[r2SCAN + Landauer transport] Ag on the Ti sublattice at the (011) twin in C54 TiSi2, 0.88 solute atoms per nm², with a the shortest axis and c the longest (remark: this method missed its lab check on pure metals' clean boundaries; may not be converged): specific resistance added to the clean boundary's = 0.457 fΩ m², specific resistance = 1.28 fΩ m², mean electron reflection probability = 44.0 %, Landauer conductance per area = 0.3427 ×10¹⁵ S/m²
[r2SCAN+rVV10//rev-vdW-DF2] the reaction Ru(CF3C(O)CC(CF3)O)* → Ru* + CF3C(O)CC(CF3)O* on Ru(0001) (remark: this method puts whole depositions too far uphill): reaction energy (each species adsorbed separately) = 0.18 eV
[DD-r2SCAN] 4H-silicon carbide (space group No. 186), silicon divacancy (Vac_{Si}–Vac_{Si}), on the hexagonal site of Si and the quasi-cubic site of Si, net spin 6 μB at charge -2 and 5 μB at charge -3, in a metastable form at charge -2 and -3 (remark: the same atoms are lower as another defect; the pair isn't bound at some charges): transition level above valence band (-2/-3) = 2.84 eV, transition level below conduction band (-2/-3) = 0.67 eV
[DFT-r2SCAN] low-density a-InGaZnO4 model with ρ = 5.53 g·cm⁻³, O atom (bonded to 2 In and 1 Zn; 2.87 Å from the defect) at interstitial H (charge -1; as H on metal; nearest metals In at 1.8 Å, In at 2.1 Å, Zn at 2.9 Å, In at 3.4 Å and In at 3.5 Å) (remark: such values missed their lab check; a learned potential made the glass; usually not the lowest form at this charge): quadrupole coupling C_Q of ¹⁷O = 5.39 MHz, field-gradient asymmetry η = 0.08
[r2SCAN+rVV10] 4-atom Au cluster on hydroxylated α-Al2O3(0001), with 15.3 bridging OH per nm², lowest form found, unreacted with the surface (remark: this method missed its lab check; may include a change of the surface itself): energy to detach one atom as an isolated adatom = 2.28 eV
[scalar-relativistic PBE0] two-atom system of uncharged C and Ca in free space, lowest electronic state found, head-on collision, by centre-of-mass energy (remark: not checked against measurements): distance of closest approach (at 1 eV) = 1.540 Å, distance of closest approach (at 3 eV) = 1.385 Å, distance of closest approach (at 10 eV) = 1.152 Å, distance of closest approach (at 30 eV) = 0.942 Å, distance of closest approach (at 100 eV) = 0.727 Å, distance of closest approach (at 300 eV) = 0.521 Å
[r2SCAN+rVV10] bare Cu(111), Cl atom (in C3H7Cl2Si; bonded to Si, and to Cu of the surface) of reacted Si(nPr)Cl3 (split into C3H7Cl2Si (on Cu) and Cl (on Cu)), coverage 1.14 per nm² (remark: other products may be lower): bond length Cl-Si = 2.14 Å, bond length Cl-Cu (to the surface) = 2.66 Å, height above the adsorbate-free surface's top heavy atom = 2.7 Å
[harmonic transition-state theory on r2SCAN+rVV10//rev-vdW-DF2] cleavage of iodine from surface-bound SiBr2I2, with SiBr2I and I both staying adsorbed, on tetragonal MoSi2(112) terminated by silicon (remark: the same calculation in rev-vdW-DF2 missed its lab check on barriers; an adsorbate has partly split): log10 of the forward rate constant in s⁻¹ (200 °C) = 6.1, log10 of the forward rate constant in s⁻¹ (300 °C) = 7.2, log10 of the forward rate constant in s⁻¹ (400 °C) = 8.0
[r2SCAN+rVV10] OH-terminated amorphous TiO2 (4.1 OH nm⁻²), reaction butanal → C4H7O* + H* (as an enolate), 1.46 nm² cell (remark: not checked against measurements; one patch of a glass that a learned potential made): reaction energy (from the separated reactants to the adsorbed products, with the surface annealed) = -0.66 eV
[CCSD(T)//ωB97X-D3(BJ)] the gas-phase dissociative electron attachment e⁻ + SnH3(NMe2) → SnH2(NMe2)⁻ + H (remark: not checked against measurements): thermochemical threshold energy at 0 K = 1.10 eV
[RPBE//r2SCAN+rVV10] α-quartz SiO2(0001) with a geminal silanol density of 9.7 nm⁻², etch step (*O)SiF3 + COF2(g) → *OCOF + SiF4(g) (COF2 breaking the last Si-O back bond; once the site has reacted with 1 HF), 1.44 nm² cell (remark: not checked against measurements): adsorption energy before reaction (negative if bound) = 0.21 eV, reaction energy (from the separated reactants to the separated products) = -0.66 eV, reaction energy (from the separated reactants to the adsorbed products, before desorption) = 0.56 eV
[transition-state theory on r2SCAN+rVV10] OH-terminated amorphous HfO2 (6.7 OH nm⁻²), reaction O-[C5H13O2Si]* + MoO2Cl2 → O-MoO2Cl* + [C5H13O2Si]Cl* at a full inhibitor layer of trimethoxy(propyl)silane (bound by Si(nPr)(OMe)3 + H* → SiC5H13O2* + CH4O; 2.5 per nm²), less one molecule per cell,, 1.19 nm² cell, gas at 10 Pa (remark: not checked against measurements; one patch of a glass that a learned potential made; the product can fall back, so it assumes a further step that takes 1 s; with estimated vibrations): log10 of the net rate per site in s⁻¹, ignoring competing reactions (250 °C) = -7.3, log10 of the net rate per site in s⁻¹, ignoring competing reactions (400 °C) = -7.5, log10 of the net rate per site in s⁻¹, ignoring competing reactions (550 °C) = -8.6
[harmonic transition-state theory on RPBE//rev-vdW-DF2] the reaction POF3* → PF3* + O* on Rh(211): log10 of the forward rate constant in s⁻¹ (200 °C) = 12.2, log10 of the forward rate constant in s⁻¹ (300 °C) = 12.3, log10 of the forward rate constant in s⁻¹ (400 °C) = 12.4, log10 of the backward rate constant in s⁻¹ (300 °C, per site at unit coverages) = 4.1, log10 of the reaction probability per collision from the gas (300 °C) = -5.2
[r2SCAN+rVV10 with HSE06 band edges] GeAsSe (space group Pnna), interstitial Ru (remark: a lower state may be missing; a charge may not be stable; a further charge may be stable): lowest stable charge = -3 e
[transition-state theory on optB88-vdW//r2SCAN+rVV10] bare Mo(110), reaction BuNH2 → C4H10N* + H* (by C-H scission; BuNH2 = butylamine), 1.12 nm² cell, gas at 10 Pa (remark: r2SCAN+rVV10 missed its lab check on sticking probabilities; assumes that the H is carried off): log10 of the net rate per site in s⁻¹, ignoring competing reactions (150 °C) = 4.5, log10 of the net rate per site in s⁻¹, ignoring competing reactions (250 °C) = 4.4, log10 of the net rate per site in s⁻¹, ignoring competing reactions (350 °C) = 4.4, log10 of the net rate per site in s⁻¹, ignoring competing reactions (450 °C) = 4.3
[ωB97M-V/SMD//B3LYP-D4] the aqueous cleavage of the Si-O bond of Si(OH)3-OAl(OH)2(H2O) (a cluster model of a silicate of Al) by HF2⁻, 3 further explicit waters, etchant at 1 mol/L, associative path (remark: this method missed its lab check; includes the metal's uptake of water; the metal may hold too few waters; forms with a further bridge, which can be much lower, were left out): electronic energy of the reactant complex relative to the separated reactants = -98.4 kJ/mol, electronic energy of the first transition state relative to the separated reactants (Si-F forms and H transfer) = -42.8 kJ/mol, electronic energy of the first intermediate relative to the separated reactants (adduct) = -55.8 kJ/mol, electronic energy of the second transition state relative to the separated reactants (3 H transfers) = -38.2 kJ/mol, electronic energy of the second intermediate relative to the separated reactants (adduct) = -74.5 kJ/mol, electronic energy of the third transition state relative to the separated reactants (Si-O breaks) = -70.3 kJ/mol
[PBE0-D3(BJ)//ωB97X-D3(BJ)] gaseous SiF2(NH3), name: amminedifluorosilicon (remark: not checked against measurements): vertical ionization energy = 8.67 eV, adiabatic ionization energy = 7.87 eV
[r2SCAN-D4//ωB97X-D3(BJ)] SnCl2(NCO)⁻ + Cl dissociation channel of electron attachment to an isolated SnCl3(NCO) molecule (remark: not checked against measurements): thermochemical threshold energy at 0 K = -0.57 eV
[LAK with a full core hole on r2SCAN geometries] amorphous In2O3, O atom (of a hydroxyl; neighbours In at 2.23 Å (which has 6 O), In at 2.32 Å (6 O), In at 2.33 Å (6 O); H at 0.970 Å; 0.97 Å from the defect) at interstitial H (charge +1; as a hydroxyl; nearest metals In at 2.5 Å, In at 2.6 Å, In at 2.7 Å, In at 2.8 Å and In at 3.0 Å), 1 eV broadening, energy scale calibrated to ZnO's measured peak (remark: not checked against measurements; a learned potential made the glass): peak cross-section of the O K-edge absorption (1st of 3 peaks) = 1.43 Mb, peak cross-section of the O K-edge absorption (2nd of 3 peaks) = 0.93 Mb, peak cross-section of the O K-edge absorption (3rd of 3 peaks) = 0.35 Mb
[a collision-limit estimate on r2SCAN-D4//PBE0-D3(BJ)] gas-phase reaction Sb(SMe)3 → Sb(SMe)2 + SMe (remark: not checked against measurements): log10 of an upper bound on the high-pressure rate constant in s⁻¹ (200 °C) = -6.8, log10 of an upper bound on the high-pressure rate constant in s⁻¹ (300 °C) = -2.3, log10 of an upper bound on the high-pressure rate constant in s⁻¹ (400 °C) = 0.8
[r2SCAN molecular dynamics] p(2×2)-reconstructed Si(100) slab (initially adsorbate-free, tilted dimers) with F added at a surface density of 5.1 nm⁻², recoil ejection of F from the surface, kick along the outward normal to the F atom, which has 1 F-Si bond to the surface and is outermost, 1.18 nm² cell at 0 K (remark: this method missed its lab check on differences between elements' cohesive energies): threshold recoil energy = 6.78 eV, ratio of the threshold recoil energy to the frozen-atom removal energy = 1.19
[DFT-r2SCAN] amorphous mixed oxide of indium, gallium and zinc in the atomic proportions 1:4:1, Ga atom (bonded to 4 O; 3.65 Å from the defect) at an O vacancy holding one H (charge +1; as H on metal; the missing O was bonded to 1 In and 2 Ga; nearest metals Ga at 1.7 Å, Ga at 1.9 Å, In at 2.2 Å, Ga at 3.4 Å and In at 3.4 Å) (remark: not checked against measurements; a learned potential made the glass; without the cell's charged background, about 0.2 eV higher per unit of positive charge; with the core hole its sign may differ): initial-state Ga 1s binding-energy shift (relative to its element's mean in the defect-free film) = 0.46 eV, initial-state Ga 1s binding-energy shift (relative to the same atom without the defect) = 0.31 eV
[B3LYP-D4/C-PCM] second transition state in the aqueous oxidation of the Si-Ge bond of SiH2(OH)-Ge(GeH3)3 (a cluster model of SiGe) by peracetic acid, 3 further explicit waters, etchant at 1 mol/L, multistep oxidation; at this point: 2 H transfers: Si-Ge distance (bond to the leaving group) = 2.430 Å, magnitude of the imaginary frequency = 482 cm-1
[transition-state theory on optB88-vdW//r2SCAN+rVV10] OH-terminated amorphous Ta2O5 (4.7 OH nm⁻²), (2,4-dimethylpentadienyl)(ethylcyclopentadienyl)ruthenium adsorbed, 1.27 nm² cell, gas at 10 Pa (remark: not checked against measurements; one patch of a glass that a learned potential made; the slab has a lower form): log10 of the equilibrium fractional coverage by the intact molecule, ignoring reactions (250 °C) = -0.5